pristine (001) facet of C54-type TiSi2, C atom (in C4F3; bonded to F and C, and to Si and Ti of the surface) of reacted hexafluorobutadiene (split into C4F3 (on Si and Ti) and 3 × F (on Ti)), at a coverage of 0.64/nm² by RPBE ΔSCF on r2SCAN+rVV10 geometries (remark: its lab check passed, but had no case like this; the thin slab distorts; the surface is metastable, as it has a lower form; other products may be lower) => core-level C 1s binding energy (from the Fermi level, calibrated to one measured line) 285.20 eV
bare (001) surface of the monoclinic polymorph of WO3, ordered monolayer of the carboxylic acid C12H24O2 (R-COOH → RCOO* + H*, R = undecyl, H* on a surface anion), molecular coverage 3.69 nm⁻², 2 per periodic cell by r2SCAN+rVV10 on rev-vdW-DF2 geometries (remark: not checked against measurements; protons moved, so the layer isn't quite the equation's product) => reaction energy per molecule (from the uncoated surface and the gas, negative if favourable) -2.23 eV
wurtzite ZnO alloyed with Mg at 66.7% of the cation sites, (0001) film, +1% epitaxial strain, one Mg32Zn16O48 SQS supercell by r2SCAN+rVV10 (remark: not checked against measurements) => lattice constant a 3.290 Å, lattice constant c 5.032 Å
Ti(N(CH3)2)2(NH) adsorbed on N/Ti-terminated TiN(100) by r2SCAN+rVV10//rev-vdW-DF2 (remark: the same calculation in rev-vdW-DF2 missed its lab check) => formation energy (against Ti(s), CH4(g), NH3(g) and H2(g)) 0.46 eV
the reaction SiBr2I2* → SiBrI2* + Br* on Si-terminated tetragonal MoSi2(112) by RPBE//rev-vdW-DF2 (remark: not checked against measurements; an adsorbate has partly split) => reaction energy (each species adsorbed separately) -0.70 eV
gas-phase reaction MnCp(CO)2(NMe3) → MnCp(CO)(NMe3) + CO by a collision-limit estimate on PBE0-D3(BJ) (remark: not checked against measurements; a ground state's spin is unsure) => log10 of an upper bound on the high-pressure rate constant in s⁻¹ (200 °C) 3.2, log10 of an upper bound on the high-pressure rate constant in s⁻¹ (300 °C) 6.1, log10 of an upper bound on the high-pressure rate constant in s⁻¹ (400 °C) 8.1
c-BP, Ti dopant on a B site by DD-RSH-CAM (remark: a further charge may be stable; this method missed its lab check) => highest stable charge 1 e, lowest stable charge 0.00 e
bare Pt(111) slab, reaction HfCl4 → HfCl3* + Cl* at a full inhibitor layer of bis(dimethylamino)dimethylsilane (bound by SiMe2(NMe2)2 → SiC6H17N2* + ½ H2; 1.2 per nm²), 10 Pa gas pressure, 1.67 nm² cell by transition-state theory on optB88-vdW//r2SCAN+rVV10 (remark: not checked against measurements; the product can fall back, so it assumes a further step that takes 1 s; with estimated vibrations) => log10 of the net rate per site in s⁻¹, ignoring competing reactions (150 °C) -3.0, log10 of the net rate per site in s⁻¹, ignoring competing reactions (250 °C) -2.2, log10 of the net rate per site in s⁻¹, ignoring competing reactions (350 °C) -1.7
a-InGaZnO4, H atom (of a hydroxyl; nearest O at 0.989 and 1.69 Å; its O has Zn at 2.02 Å (which has 5 O), Zn at 2.14 Å (4 O), In at 2.40 Å (6 O)) at interstitial H (charge -1; as a hydroxyl; nearest metals Zn at 2.4 Å, Zn at 2.4 Å, Zn at 2.5 Å, In at 2.7 Å and Ga at 2.8 Å) by HSE06 on r2SCAN geometries (remark: such values missed their lab check, which had only other elements; a learned potential made the glass; metals trap two of the electrons, and in HSE06 such forms are almost never as stable as charge +1; includes a lasting rearrangement of the glass) => quadrupole coupling C_Q of ²H 0.219 MHz, field-gradient asymmetry η 0.04
Si3Ge (P-4m2) at a substitutional N doping level of 1.5×10²¹/cm³ (12.5% of Ge positions), ordered alloy, periodic array of neutral dopants, at the undoped r2SCAN lattice, site symmetry m, no spin-orbit coupling by TASK on r2SCAN geometries (remark: not checked against measurements; another form is close in energy, and other methods may prefer it) => shift on doping of the lowest level into which the valence band edge splits (minority spin) -0.158 eV, spectral weight of the lowest level into which the valence band edge splits (minority spin) 46 %, shift on doping of the second-lowest level into which the valence band edge splits (minority spin) -0.061 eV, spectral weight of the second-lowest level into which the valence band edge splits (minority spin) 31 %
vapor-phase elimination of atomic O from VO(OH)3 to give V(OH)3 by CCSD(T)//ωB97X-D3(BJ) (remark: not checked against measurements; some of this molecule's thresholds have a large triples correction) => bond dissociation energy at 0 K 6.53 eV
polar orthorhombic (Pca21) HfO2 with 12.5% Ce on the cation sites, the dopants filling adjacent cation planes in turn, normal to the a axis, zero stress, Hf28Ce4O64 supercell, single domain, axis 1 ∥ long axis, axis 3 ∥ P (fluorite reference) by HSE (remark: not checked against measurements) => elastic constant C44 94 GPa, elastic constant C55 82 GPa, elastic constant C66 121 GPa